DFT results

Ag2HgGeTe2S2 [P1]
functional: DFT-r2SCAN
ΔE_f: -0.19 eV/atom

LiAg15Ga16Se24S8 [P1]
functional: DFT-HSE06
ΔE_f: -0.62 eV/atom